Calculated properties

Formula & Space group & Case & Method & Remark & Result \\
\hline
Ti3N4 & R-3m & - & PET-OMat-S (machine-learned potential) & - & shear modulus (Hill average) 71.91 GPa; Young's modulus (Hill average) 194.0 GPa; elastic constant C11 397.6 GPa; elastic constant C12 177.1 GPa; elastic constant C13 144.6 GPa; elastic constant C33 257.5 GPa \\
ordered Sn0.5Ge0.5 & P3m1 & under 4.5 GPa & r²SCAN & - & lowest optical phonon at the zone centre (negative if imaginary) 32.33 cm⁻¹ \\
CoIr2 & P-3m1 & - & PBEsol & - & net moment 0.52 μB/atom \\
SrPtSn & P4/nmm & - & r²SCAN & - & resistivity times mean free path, ρλ (along c) 44.88 10⁻¹⁶ Ω m² \\
AlB2-type HfB2 & P6/mmm & uniaxial [1-100] strain of +2%, laterally clamped & PBEsol & without LO-TO splitting & top optical phonon 806 cm-1 \\
Li2YO6I & R-3 & - & r²SCAN & - & energy of formation -1.94 eV/atom \\
CaCo2SiPb & I4mm & - & r2SCAN+rVV10 & - & density of states within about 0.2 eV of the Fermi level 0.362 states/eV per atom \\
CaAl2C2 & P-3m1 & under 4 GPa & r²SCAN & without LO-TO splitting & top optical phonon 621 cm-1 \\
Al5N2As3 & Cm & - & PET-OMAD-S (machine-learned potential) & - & lowest optical phonon at the zone centre (negative if imaginary) 88.88 cm⁻¹ \\
KLi2Sb & R-3m & - & PBEsol & - & elastic constant C13 2.27 GPa; elastic constant C33 21.55 GPa; elastic constant C44 7.19 GPa; Poisson's ratio (Hill average) 0.179; longitudinal speed of sound in a polycrystal 3.701 km/s; transverse speed of sound in a polycrystal 2.314 km/s \\
LaYInAl & F-43m & - & rev-vdW-DF2 & - & bulk modulus 56 GPa \\
WSTe & R3m & (0001)-plane biaxial strain: -0.5% & r2SCAN+D3(BJ) & - & lattice constant a 3.330 Å; lattice constant c 19.89 Å; density 8.959 g/cm³; mean distance to the nearest neighbour 2.519 Å; shortest distance from S to its first shell of neighbours 2.424 Å; longest distance from S to its first shell of neighbours 2.424 Å \\